First-principles data

1. silanol-terminated SiO2 (α-cristobalite, (101) face) with 4.9 single ≡Si–OH sites per nm², Si atom (in C2H7OSi; bonded to O and 2 C, and to O of the surface) of the adsorbed product of the step O-SiMe2(NMe2)* + H2O → O-SiMe2(OH)* + HNMe2 (earlier: SiMe2(NMe2)2 binds at O-H and loses NMe2 as HNMe2), surface coverage 0.61 nm⁻²: r²SCAN ΔSCF on r²SCAN+rVV10 geometries (remark: not checked against measurements; the product may have lower forms) core-level Si 2p3/2 binding-energy shift (relative to Si bonded to 2 N and 2 C in gaseous SiMe2(NMe2)2) 1.30 eV, initial-state part of the Si 2p3/2 shift (relative to Si bonded to 2 N and 2 C in gaseous SiMe2(NMe2)2) 1.47 eV, final-state (screening) part of the Si 2p3/2 shift (relative to Si bonded to 2 N and 2 C in gaseous SiMe2(NMe2)2) -0.17 eV
2. bare Ru(0001) surface, Si atom (bonded to 3 Ru of the surface) of reacted SiH2I2 (split into Si (on Ru), 2 × H (on Ru) and 2 × I (on Ru)), surface coverage 0.99 nm⁻²: r²SCAN ΔSCF on r²SCAN+rVV10 geometries (remark: not checked against measurements; other products may be lower) core-level Si 2p3/2 binding-energy shift (relative to Si bonded to 2 H and 2 I in gaseous SiH2I2, after adding the adsorbate-free surface's work function) -4.55 eV, initial-state part of the Si 2p3/2 shift (relative to Si bonded to 2 H and 2 I in gaseous SiH2I2, after adding the adsorbate-free surface's work function) -1.12 eV, final-state (screening) part of the Si 2p3/2 shift (relative to Si bonded to 2 H and 2 I in gaseous SiH2I2, after adding the adsorbate-free surface's work function) -3.43 eV
3. α-Al2O3 (0001) (hydroxylated, bridging OH: 15.3 nm⁻²), Si atom (in Cl3Si; bonded to 3 Cl, and to O of the surface) of the adsorbed product of the step O-H* + SiCl4 → O-SiCl3* + HCl, surface coverage 0.73 nm⁻²: r²SCAN ΔSCF on r²SCAN+rVV10 geometries (remark: not checked against measurements; the product may have lower forms) core-level Si 2p3/2 binding-energy shift (relative to Si bonded to 4 Cl in gaseous SiCl4) -2.43 eV, initial-state part of the Si 2p3/2 shift (relative to Si bonded to 4 Cl in gaseous SiCl4) -1.64 eV, final-state (screening) part of the Si 2p3/2 shift (relative to Si bonded to 4 Cl in gaseous SiCl4) -0.79 eV